First-principles data

| formula | symmetry | functional | energy above the other polymorph in the random phase approximation [meV per atom] |
|---|---|---|---|
| monoclinic Nb3O7F | Cm, #8 | the RPA on two polymorphs (on r2SCAN's orbitals) | 82 |